DFT results

Calculations on Sn at the Si position paired with Sn at the Si position in alpha-quartz SiO₂ [P3₂21, no. 154] (charge -1, spin 1/2, about C1 symmetry, nucleus: O with 2 Sn at 1.97 to 2.03 Å, with the most spin) with r2SCAN on HSE06 geometries (remark: a lower, rearranged state exists; in a test radical the isotropic part was over 25% off the all-electron value) yield a ¹⁷O hyperfine coupling (A_xx + A_yy + A_zz)/3 of -120 MHz and an anisotropic ¹⁷O hyperfine coupling constant b (A∥ = a + 2b) of -59.1 MHz.

With LAK on r2SCAN geometries, we obtain for a Zn atom (bonded to 4 O; 2.98 Å from the defect) at interstitial H (charge -1; as a hydroxyl; nearest metals Ga at 2.4 Å, Zn at 2.5 Å, Ga at 2.8 Å, In at 2.8 Å and Zn at 3.0 Å) in amorphous multicomponent oxide with In, Ga and Zn cations in a mole ratio of 1:4:1 (remark: such values missed their lab check; a learned potential made the glass; metals trap two of the electrons, and in HSE06 such forms are almost never as stable as charge +1) a ⁶⁷Zn NMR quadrupolar coupling parameter C_Q of -29.9 MHz.

With r2SCAN on HSE06 geometries, we obtain for Sc at the Si position paired with Be at the Si position in 4H-SiC (4H polytype, charge 0, spin 1/2, on the quasi-cubic site of Si and the quasi-cubic site of Si, about C1 symmetry, nucleus: Be with 4 C at 1.76 to 1.91 Å, part of the defect, 1.91 Å from the atom with the most spin) (remark: the sign means little, as η is near 1) a ⁹Be nuclear quadrupolar coupling constant C_Q of 1.43 MHz.

With HISS, we obtain for Si-site In near the a-SiO₂/a-InGaZnO₄ interface (5.8 Å into the amorphous SiO2 from interface 2, at a site bonded to 4 O) (remark: one site in one model; involves a charge at which the stack's own anions bond to each other; not converged with the cell's size; the same calculation in HSE06 missed its lab check) an effective electron correlation energy, U_eff, of the defect in charge state +1 of 0.70 eV and an effective electron correlation energy, U_eff, of the defect in charge state 0 of -1.34 eV.